Crystal	Symmetry	System	Theory	Remark	Surface energy [J/m2]
trigonal PdNi5(11-20) surface	P-3m1, no. 164	7.6 Å film	GGA-PBEsol	-	2.31
tetragonal SrRu2SiP(100) surface	I4mm, no. 107	8.2 Å film	r2SCAN+D3(BJ)-ATM	-	2.01
orthorhombic Ir3Co(100) surface	Imm2, no. 44	5.4 Å film	BEEF-vdW	doubtful: it includes the strain energy of another functional's geometry	2.99
orthorhombic Ti6CrGa5(001) surface	Immm, no. 71	18.0 Å film	SevenNet-0 (machine-learned potential)	-	1.43
Zr2PdAl2	P4/mbm	(100) surface, 9.7 Å film	SevenNet-l3i5 (machine-learned potential)	-	1.41
hexagonal trisodium phosphide(10-10) surface	P63/mmc, no. 194	4.3 Å film	LDA	doubtful: it includes the strain energy of another functional's geometry	0.51
Ca2Pb	Pnma	(100) surface, 14.7 Å film	GGA-PBEsol	-	0.67
rhombohedral lanthanum sesquioxide (La2O3)	R-3c, no. 167	(0001)-oriented surface, 10.3 Å film	HSE06	-	0.99
orthorhombic Sc2MnRh3(100) surface	Cmmm, no. 65	4.4 Å film	MACE-MPA-0 (machine-learned potential)	-	1.58
tetragonal Nb8Ni(100) surface	I4/mmm, no. 139	9.6 Å film	HSE06	doubtful: it includes the strain energy of another functional's geometry	2.66
tetragonal CaNiRuGe2(100) surface	I-4m2, no. 119	6.0 Å film	MACE-MPA-0 (machine-learned potential)	-	1.34
rhombohedral SrRhZnIn(11-20) surface	R3m, no. 160	8.8 Å film	PET-OMAD-S (machine-learned potential)	-	0.86
RbCrSe2	R-3m	(11-20) surface, 3.8 Å film	GGA-PBEsol	-	0.31
orthorhombic Hf2Zn2Ga(110) surface	Cmmm, no. 65	8.0 Å film	HSE12+SOC	doubtful: it includes the strain energy of another functional's geometry	2.11
rhombohedral Ge5Si4C(11-20) surface	R3m, no. 160	3.8 Å film	GGA-PBEsol	-	0.72
tetragonal Nb3W4Mo(110) surface	P4mm, no. 99	6.7 Å film	MACE-MPA-0 (machine-learned potential)	-	2.71